Simulation summary

formula  system  method  remark  E_seg at the most stable site, relative to a bulk TaN interstitial site (negative = bound) [eV]
O interstitial at the (11-22) twin boundary in WC-type TaN  one solute atom per 0.84 nm²  RPBE  not checked against measurements  -3.63